Crystal, Symmetry, System, Functional, Result
C1 Cr2 N3 W2, "P-6m2, no. 187", "neutral interstitial C (C_{i}), periodic cell with 32 atoms", PBEsol+DMFT, largest screened d-shell local moment in the paramagnetic phase 0.429 Bohr magnetons; largest instantaneous d-shell moment m_inst 1.996 Bohr magnetons
Bi1 Ni1 Se1, "P2_13, no. 198", "neutral Se-on-Bi antisite defect (Se_{Bi}), periodic cell with 24 atoms", PBEsol+DMFT, largest screened d-shell local moment in the paramagnetic phase 0.252 Bohr magnetons; largest instantaneous d-shell moment m_inst 1.036 Bohr magnetons
C14 NbCo2, P63/mmc, "Fe substituting for Co (site 1 of 2), 1 in 24", PBEsol+DMFT, largest screened d-shell local moment in the paramagnetic phase 1.187 Bohr magnetons; largest instantaneous d-shell moment m_inst 2.119 Bohr magnetons
Hf1 N6 Nb3 Ta2, "P-6m2, no. 187", -, PBEsol+DMFT, largest screened d-shell local moment in the paramagnetic phase 0.057 Bohr magnetons; largest instantaneous d-shell moment m_inst 1.569 Bohr magnetons
K2 Pd3 Te4, "Fmmm, no. 69", "(001) surface plane, t_film = 6.7 Å", PBEsol+DMFT, largest screened d-shell local moment in the paramagnetic phase 0.010 Bohr magnetons; largest instantaneous d-shell moment m_inst 0.710 Bohr magnetons
Al1 C1 Cr1 Ta1, "P-6m2, no. 187", "neutral Al-site vacancy (V_{Al}) (next to 6 Al and 6 Ta), periodic cell with 32 atoms", PBEsol+DMFT, largest screened d-shell local moment in the paramagnetic phase 0.479 Bohr magnetons; largest instantaneous d-shell moment m_inst 2.001 Bohr magnetons
1T-niobium(IV) sulfide, "P-3m1, no. 164", -, PBEsol+DMFT, largest screened d-shell local moment in the paramagnetic phase 0.156 Bohr magnetons; largest instantaneous d-shell moment m_inst 1.674 Bohr magnetons; quasiparticle mass enhancement 1.116
Co2 Ir1 Mo1, "P4/mmm, no. 123", -, PBEsol+DMFT, largest screened d-shell local moment in the paramagnetic phase 0.322 Bohr magnetons; largest instantaneous d-shell moment m_inst 1.761 Bohr magnetons